First-principles data

Crystal	System	Functional	Remark	Result
Pb-alloyed SrTiO$_3$ perovskite with 4 Pb on the Sr sublattice per 8 formula units	one SQS realization, zero-stress geometry, s.g. P42mc	DD-PBE0 on r2SCAN+rVV10 geometries	not checked against measurements	computed bandgap energy 3.05 eV
rutile TiO$_2$–HfO$_2$ with (100) superlattice ordering	7/1 cation-plane stacking, zero stress, P2/m symmetry	HSE06 on r2SCAN+rVV10 geometries	not checked against measurements; the rutile cell can't hold a distortion that may lower it	computed bandgap energy 3.48 eV
rock-salt ZnO supercell with 4 of its 16 Zn atoms replaced by Be	single SQS, zero stress, space group P1	r2SCAN+rVV10	not checked against measurements; the rock-salt cell is probably only metastable; the rock-salt cell is far from its ideal form; functionals give different forms of the rock-salt cell	computed bandgap energy 1.88 eV
barium and tungsten co-doped ZrO$_2$, monoclinic P21/c polymorph, 6.25% and 6.25% of cation sites respectively	relaxed lattice parameters and positions (zero stress), one Zr$_{28}$Ba$_2$W$_2$O$_{64}$ SQS, no configurational averaging	HSE06 on r2SCAN+rVV10 geometries	not checked against measurements	computed bandgap energy (counting any defect levels) 4.11 eV
ZnO (wurtzite), Co content 8.33% of cation sites	unstressed, one Zn$_{44}$Co$_4$O$_{48}$ SQS, uniform polarity inversion across the flat-layer hexagonal state	HSE06 on r2SCAN+rVV10 geometries	a structure has almost no gap, so the k-mesh may be too coarse	computed bandgap energy (at the transition state) 2.15 eV
polar orthorhombic (Pca21) HfO2 with Y on 12.5% of the cation sites and W on 6.25% of the cation sites	stress-free, one quasi-random Hf26Y4W2O64 cell, lowest unconstrained path found for polarization reversal in 32 formula units	HSE06 on r2SCAN+rVV10 geometries	the saddle is unconfirmed	computed bandgap energy (at the transition state) 4.03 eV
terbium-doped tetragonal HfO$_2$ (space group P42/nmc) with Tb on 18.8% of its cation sites and compensating vacancies on 4.69% of its O sites	relaxed lattice parameters and positions (zero stress), one Hf$_{26}$Tb$_6$O$_{61}$ SQS, no configurational averaging	r2SCAN+rVV10	not checked against measurements; the tetragonal cell is distorted, and is tetragonal only on average; nearer to cubic than to tetragonal; 4f levels left out	computed bandgap energy (counting any defect levels) 4.58 eV
germanium and cerium co-doped ZrO$_2$, monoclinic P21/c polymorph, 3.12% and 3.12% of cation sites respectively	relaxed lattice parameters and positions (zero stress), one Zr$_{30}$GeCeO$_{64}$ SQS, no configurational averaging	hybrid DFT (HSE06)	not checked against measurements	computed bandgap energy (counting any defect levels) 4.27 eV
HfO$_2$ in the tetragonal P42/nmc phase with 3.12% strontium and 6.25% tantalum substitution on the cation sublattice	relaxed lattice parameters and positions (zero stress), one Hf$_{29}$Ta$_2$SrO$_{64}$ SQS, no configurational averaging	hybrid DFT (HSE06)	not checked against measurements; the tetragonal cell is distorted, and is tetragonal only on average	computed bandgap energy (counting any defect levels) 5.48 eV
Li/Ta co-doped rocksalt AlN with 4.17% Li and 4.17% Ta on the cation sites	relaxed lattice parameters and positions (zero stress), one Al$_{44}$Li$_2$Ta$_2$N$_{48}$ SQS, no configurational averaging	DFT (PBEsol)	the same calculation in HSE06 missed its lab check	computed bandgap energy (counting any defect levels) 1.79 eV
Zn+Sn co-substituted GaN in the zinc blende structure (cation site fractions: Zn 4.17%, Sn 4.17%)	relaxed lattice parameters and positions (zero stress), one Ga$_{44}$Zn$_2$Sn$_2$N$_{48}$ SQS, no configurational averaging	DFT (PBEsol)	the same calculation in HSE06 missed its lab check	computed bandgap energy (counting any defect levels) 0.94 eV
KNbO$_3$ perovskite	fully relaxed, space group R3m	HSE06 on r2SCAN+rVV10 geometries	not checked against measurements	computed bandgap energy 3.57 eV
bilayer of GaSe-type GaInS2 (S-In-Ga-S from the bottom) on SnSe2 in AbC BccB stacking	stacking written from the bottom layer up, anion sites capitalized, lattice mismatch fully accommodated by strain	DFT (LDA)	not checked against measurements	computed bandgap energy 0.57 eV
polar orthorhombic (Pca21) HfO$_2$ with La on 6.25% of the cation sites and Nb on 6.25% of the cation sites	Hf$_{28}$La$_2$Nb$_2$O$_{64}$ SQS (one configuration), (001) film strained biaxially by -2%, collective polarization reversal with role reversal of polar and spacer layers	HSE06 on r2SCAN+rVV10 geometries	-	computed bandgap energy (at the transition state) 4.67 eV
bilayer of GaSe-type In2SeTe (Se-In-In-Te from the bottom) in AbbA BaaB stacking	site order: bottom to top, uppercase = anion	HSE06 on r2SCAN+rVV10 geometries	not checked against measurements	computed bandgap energy 1.54 eV
rock-salt CaO supercell with 1 of its 16 Ca atoms replaced by Mg	stress-free, space group Im-3m	DFT (PBEsol)	not checked against measurements	computed bandgap energy 3.63 eV